{"compound": "MnCo4Ga3", "space_group": "Pmmm", "method": "r2SCAN meta-GGA", "log moment slope with log volume": 1.46, "hydrostatic bulk modulus [GPa]": 168}
{"compound": "Y4PtBi", "space_group": "P2_1/m", "method": "r2SCAN meta-GGA", "log moment slope with log volume": -6.72, "hydrostatic bulk modulus [GPa]": 55.0}
{"compound": "Sc3Zr2Zn", "space_group": "P4/mmm", "method": "r2SCAN meta-GGA", "log moment slope with log volume": 7.45, "hydrostatic bulk modulus [GPa]": 71.4}
{"compound": "Co4NiAl5", "space_group": "P4/mmm", "method": "r2SCAN meta-GGA", "log moment slope with log volume": 3.12, "hydrostatic bulk modulus [GPa]": 178}
{"compound": "Hf6CrSi2", "space_group": "P-62m", "method": "r2SCAN meta-GGA", "log moment slope with log volume": 3.35, "hydrostatic bulk modulus [GPa]": 122}
{"compound": "La5Sc", "space_group": "Cmmm", "method": "r2SCAN meta-GGA", "log moment slope with log volume": 3.32, "hydrostatic bulk modulus [GPa]": 23.5}
{"compound": "FePt2Cu", "space_group": "Pmmm", "method": "r2SCAN meta-GGA", "log moment slope with log volume": 0.36, "hydrostatic bulk modulus [GPa]": 218}
{"compound": "Ba2Eu3Cu2Mn2O12", "space_group": "I4/mmm", "method": "r2SCAN+U", "log moment slope with log volume": 0.08, "hydrostatic bulk modulus [GPa]": 133}
{"compound": "Fe2Co4Ge2C", "space_group": "I4/mmm", "method": "r2SCAN meta-GGA", "log moment slope with log volume": 1.09, "hydrostatic bulk modulus [GPa]": 186}
{"compound": "Ca2Mn2Si2C", "space_group": "I4/mmm", "method": "r2SCAN+rVV10", "log moment slope with log volume": 0.78, "hydrostatic bulk modulus [GPa]": 69.9}
{"compound": "VAu2Zn", "space_group": "P4/mmm", "method": "r2SCAN meta-GGA", "log moment slope with log volume": 0.96, "hydrostatic bulk modulus [GPa]": 137}
{"compound": "Ca6PN2", "space_group": "C2/m", "method": "r2SCAN meta-GGA", "log moment slope with log volume": -0.02, "hydrostatic bulk modulus [GPa]": 46.2}